Calculated properties

MACE-MPA-0 (machine-learned potential) predicts that Ge2 Nb1 Si4 W2 (space group I4mm, #107) has a mean atomic volume of 14 Å3/atom. DFT (PBEsol) predicts that Cr2 Ti1 V5 (space group I4/mmm, #139) has a mean atomic volume of 13 Å3/atom. MACE-MPA-0 (machine-learned potential) gives substitutional lanthanum on the neptunium site (La_Np) in H2 Np1 (space group Fm3̄m, #225) (site fraction 1/8) (remark: not the ground state) an energy of substitution of -1.2 eV. r2SCAN+SOC predicts that Al1 O4 W1(1 0 0) (space group Cmmm, #65) (film thickness 15.9 Å) has a WF of 7.1 eV.